First-principles data

compound	space group	theory	remark	excess enthalpy over a mechanical mixture of R-3m Mg6P3As and R-3m Mg6Sb3As [meV atom⁻¹]
As1 Mg6 P1 Sb2	C2/m	PBE	doubtful: it includes the strain energy of another functional's geometry	3.569